PBEsol + defect scattering theory predicts that substitutional Cl in copper (Cu) (#225) has a dρ_0/dc (c → 0) of 8.89 μΩ cm per at.%.

HSE06 gives interstitial Cl in non-crystalline InGaZnO4 (site with chloride when q = -1, Cl–Zn and Cl–In bond lengths 2.35 and 2.49 Å respectively, n-type limit with EF at the CBM, vs. 1/2 Cl2) (remark: a learned potential made the glass; not checked against measurements; one site in one model) an E^f (q = -1) of -1.02 eV.

PBEsol on HSE06 geometries predicts that F on C's site next to interstitial O in 4H-SiC (P63mc) (4H polytype, charge 0, spin 1/2, on the quasi-cubic site of C, about Cs symmetry, nucleus: Si with 4 C at 1.87 to 1.90 Å, 3.06 Å from the atom with the most spin) (remark: probably depends on the cell's size; the isotropic part lacks core polarization) has an isotropic HFCC of ²⁹Si of -24.1 MHz and a b(²⁹Si) (A∥ = a + 2b) of -1.71 MHz.

HSE06 gives cation–anion codoped Pca2₁ HfO2 (Al on 6.25% of cation sites, F on 3.12% of anion sites) (fully relaxed, one Hf30Al2O62F2 special quasirandom structure (SQS), single-domain, x_1 along the long axis and x_3 along P, with P referenced to fluorite) (remark: not checked against measurements) an elastic constant C44 of 84 GPa, an elastic constant C55 of 69 GPa and an elastic constant C66 of 115 GPa.

LC-ωPBE-D3(BJ)/SMD//B3LYP-D4 predicts that the aqueous cleavage of the Ge-O bond of Ge(OH)2F-OGe(OH)3 (a cluster model of GeO2) by H3PO4 (3 further explicit waters, etchant at 1 mol/L, associative path) (remark: this method missed its lab check; the change with temperature is unreliable) has a log10 k (Eyring, per bond, k in s⁻¹, 80 °C, 1 M etchant) of 5.6 and a log10 k (Eyring, per bond, k in s⁻¹, 160 °C, 1 M etchant) of 4.6.

rev-vdW-DF2 gives NH3 adsorbed on Hf/N-terminated HfN(100) (1.03 nm² surface supercell) (remark: the program warned about an electronic state) a Φ(θ = 3.9 nm⁻²) of 2.49 eV, a Δq_Bader per adsorbate (mean, negative for electron gain) at 3.9 nm⁻² of -0.11 e, a Φ(θ = 4.9 nm⁻²) of 2.58 eV, a Δq_Bader per adsorbate (mean, negative for electron gain) at 4.9 nm⁻² of -0.17 e, a Φ(θ = 5.8 nm⁻²) of 2.58 eV and a Δq_Bader per adsorbate (mean, negative for electron gain) at 5.8 nm⁻² of -0.16 e.

r²SCAN on r²SCAN+rVV10 geometries gives a surface Ni atom (bonded to H and 4 Si, and to B of the adsorbate; 0.3 Å above the adsorbate-free surface's top heavy atom; one of 2 alike) beside intact adsorbed B2H6 on bare (010) surface of NiSi (space group Pnma, b < a and b < c) (adsorbate coverage of 0.89 per nm²) (remark: the thin slab distorts; the surface is metastable, as it has a lower form; at best metastable, as a reacted form is lower; a bond of the surface opens) a Ni Bader charge (ground state) of -0.30 e, a Bader charge of Ni with the core hole (hole charge included) of 0.05 e and a max–min spread in initial-state Ni 2p3/2 chemical shifts among like atoms of 0.20 eV.

transition-state theory on r²SCAN+rVV10 predicts that the reaction SiHCl3(g) → SiCl3* + H* (dissociative adsorption; SiCl3 goes to the Si atom and H to the Ge atom) at the two atoms of one dimer (bare Si and bare Ge) on otherwise hydrogen-covered silicon (001)-(2×1) surface (surface cell area 2.36 nm²) (remark: this method missed its lab check on barriers) has a log k (base 10, s⁻¹) referenced to the adsorbed state, T = 800 °C of 9.1 and a log k (base 10, s⁻¹) referenced to the adsorbed state, T = 1000 °C of 9.5.

r²SCAN+rVV10 predicts that a short-circuited Pt(001)/BaTiO3(001)/Pt(001) capacitor with a tetragonal P4mm film (13 cation planes thick, ending in TiO2, fcc Pt strained to fit the film, abrupt single-domain model) (remark: not checked against measurements) has a perpendicular strain ε⊥ at the centre of the film, measured from bulk with the same in-plane lattice of -1.1 % and a bulk-averaged out-of-plane polar cation–anion offset Δz_bulk of 0.14 Å.

PBEsol on HSE06 geometries gives a pair made of substitutional C and substitutional Pt in diamond cubic elemental silicon (#227) (charge -1, spin 1/2, about Cs symmetry, nucleus: Si with 4 Si at 2.35 to 2.37 Å, 3.8 Å from the atom with the most spin, mean of 2 alike) (remark: the isotropic part lacks core polarization) an isotropic HFCC of ²⁹Si of -24.6 MHz and a b(²⁹Si) (A∥ = a + 2b) of -2.30 MHz.

PBE0-D3(BJ) gives gaseous TaI4 a static dipole moment of 0.00 D, an ε_HOMO of -5.51 eV, a calculated HOMO-LUMO gap of 2.07 eV, a vibrational energy at 0 K of 6.4 kJ/mol and a standard molar entropy at 298 K of 441 J/(mol K).

r²SCAN+rVV10 predicts that polar orthorhombic (Pca21) HfO2 with Sc on 6.25% of the cation sites and compensating vacancies on 1.56% of the O sites (film orientation (001), biaxial strain 0%, alloy model: one Hf30Sc2O63 SQS, domain state: single, tensor axes: 1 = long axis, 3 = P direction from the fluorite reference) (remark: not checked against measurements) has an elastic constant C44 of 92 GPa, an elastic constant C55 of 91 GPa and an elastic constant C66 of 129 GPa.

RPBE gives a Cr dopant on a Ni site in CaF2-type nickel disilicide (remark: not checked against measurements) a relaxation volume of -2.7 Å3, a strain derivative of the formation energy under tensile biaxial strain in the (001) plane of 14 meV/% and a dE_f/dε (uniaxial stress ∥ [100], tensile ε > 0) of 4 meV/%.

RPBE gives an O vacancy near the interface of amorphous Al2O3 on amorphous InGaZnO4 (0.4 Å into the amorphous Al2O3 from interface 2, total charge 0, reaction: the O vacancy + H2 → 2 H on its cations) (remark: one path at one site in one model; the H2 is bound to the site; the start is hardly a minimum; not checked against measurements) an IS energy referenced to the separated reactants, neutral site and gas-phase H2 of 1.87 eV.

HSE06 gives a Si atom (bonded to 1 O at 1.59 Å and 2 Si at 2.29 to 2.31 Å; 0.0 Å from the defect's centre; 1.0 Å into the Si0.75Ge0.25 from the interface) at a Si dangling bond (backed by two Si and one O) (charge +1; 1.0 Å into the Si0.75Ge0.25 from the interface) in a stack of SiO2 on Si0.75Ge0.25(001) strained to Si (remark: one small model of the interface; the alloy is an ordered stand-in) an IAO-derived net atomic charge q(Si) in the ground state of 0.89 e.

HSE06 predicts that Al on Si's site next to C on Si's site in β-Si3N4 (P63/m) (charge 0, spin 1/2, about C1 symmetry) has a total net spin on aluminum atoms of 0.00 electrons, a total net spin on carbon atoms of 0.00 electrons, a total net spin on nitrogen atoms of 0.98 electrons and a total net spin on silicon atoms of 0.02 electrons.